Calculated properties

1. thortveitite (Sc2Si2O7) [C2/m], interstitial H, in the growth that favours it most: r2SCAN with HSE06 band edges formation energy with Fermi level in mid gap 1.11 eV
2. orthorhombic SiS₂, substitutional Cr impurity at the Si site (Cr_Si), at the allowed chemical potentials that minimize its formation energy: r2SCAN+rVV10 with HSE06 band edges formation energy with Fermi level in mid gap 1.55 eV